{"formula": "HfPtSe₂Te₂", "sg": "P3̄m1, #164", "case": "neutral antisite Se on the Te sublattice (SeTe), vs. pure elements, 24 atoms/cell", "xc": "r²SCAN+rVV10", "defect formation energy [eV]": -0.90}
{"formula": "Ti₅Ta₃C₄", "sg": "Cm, #8", "case": "neutral vacancy on the C sublattice (VC) (next to 1 Ta and 5 Ti), vs. pure elements, 24 atoms/cell", "xc": "HSE06", "remark": "doubtful: it includes the strain energy of another functional's geometry", "defect formation energy [eV]": 3.06}
{"formula": "In2GaP3", "sg": "Pmm2", "case": "neutral In-on-P antisite (site 1 of 4), 24-atom cell, from the pure elements", "xc": "PET-OMat-S (machine-learned potential)", "defect formation energy [eV]": 2.45}
{"formula": "La₂Pd₃InSn₄", "sg": "P4̄m2, #115", "case": "neutral In self-interstitial (Inᵢ), vs. pure elements, 30 atoms/cell", "xc": "r2SCAN", "defect formation energy [eV]": 3.50}
{"formula": "Sc₃TiIr₄", "sg": "P4/mmm, #123", "case": "neutral vacancy on the Ti sublattice (VTi), vs. pure elements, 32 atoms/cell", "xc": "r²SCAN+SOC", "defect formation energy [eV]": 3.21}
{"formula": "Li₆NCl₃", "sg": "P3̄m1, #164", "case": "neutral vacancy on the Li sublattice (VLi) (next to 3 Li and 3 N), vs. pure elements, 40 atoms/cell", "xc": "PBEsol", "defect formation energy [eV]": 1.41}
{"formula": "La2Ir4Sn3Sb", "sg": "P-4m2", "case": "neutral O interstitial, 30-atom cell, from the pure elements", "xc": "SevenNet-0 (machine-learned potential)", "defect formation energy [eV]": -1.22}
{"formula": "TaW3Se7Te", "sg": "P3m1", "case": "neutral W vacancy (site 3 of 3), 48-atom cell, from the pure elements", "xc": "PET-MAD-S 1.6 (machine-learned potential)", "remark": "doubtful: it includes the strain energy of another functional's geometry", "defect formation energy [eV]": 4.01}
{"formula": "Y6PtIn2", "sg": "P-62m", "case": "neutral Pt interstitial, 27-atom cell, from the pure elements", "xc": "r2SCAN", "defect formation energy [eV]": -1.64}
{"formula": "YOs₂Si₂", "sg": "I4/mmm, #139", "case": "neutral antisite Os on the Si sublattice (OsSi), vs. pure elements, 25 atoms/cell", "xc": "r2SCAN", "defect formation energy [eV]": 2.68}
{"formula": "W₄Mo₃", "sg": "C2/m, #12", "case": "neutral vacancy on the W sublattice (VW) (site 1 of 2), 28-atom host supercell, Mo-rich regime", "xc": "PET-OMat-S (machine-learned potential)", "defect formation energy [eV]": 3.22}
{"formula": "InGa5Al2N8", "sg": "C222", "case": "neutral H interstitial, 32-atom cell, from the pure elements", "xc": "r2SCAN", "defect formation energy [eV]": 3.01}